Crystal & Space group & System & Functional & Remark & Result & expt. \\
\hline
CsCl (cesium chloride) & P6$_{3}$/mmc & - & PBEsol & - & lowest optical phonon at the zone centre (negative if imaginary) 30.33 cm⁻¹; mean electronic relative permittivity 2.157 & CsCl (phase not stated): electronic permittivity = 2.6 (square of refractive index, labelled sodium D line) \\
Mn$_{2}$Ni$_{3}$Zn & P4/mmm & - & MACE-MPA-0 (machine-learned potential) & - & lowest optical phonon at the zone centre (negative if imaginary) 69.51 cm⁻¹ & - \\
NiCuAl$_{2}$ & P4/mmm & -4.5% equibiaxial strain in (110), other strain components zero & MACE-MPA-0 (machine-learned potential) & - & lowest optical phonon at the zone centre (negative if imaginary) 159.8 cm⁻¹ & - \\
Cd2WMoO8 & P2 & - & MACE-MPA-0 (machine-learned potential) & - & lowest optical phonon at the zone centre (negative if imaginary) 79.99 cm⁻¹ & - \\
Nb$_{2}$CP MAX phase & - & - & PBEsol & - & lowest optical phonon at the zone centre (negative if imaginary) 125.4 cm⁻¹ & - \\
Sc3AlN4 & Pmmm & +0.75% biaxial strain in the (100) plane & r²SCAN & doubtful: two programs disagree under PBEsol & lowest optical phonon at the zone centre (negative if imaginary) -130.3 cm⁻¹ & - \\
Cs$_{2}$YAsSe & P$\bar{6}$m2 & +0.8% strain applied along the [11$\bar{2}$0] axis & PBEsol & - & lowest optical phonon at the zone centre (negative if imaginary) -51.24 cm⁻¹ & - \\
KIF2 & R-3m & - & SevenNet-0 (machine-learned potential) & - & lowest optical phonon at the zone centre (negative if imaginary) 41.33 cm⁻¹ & - \\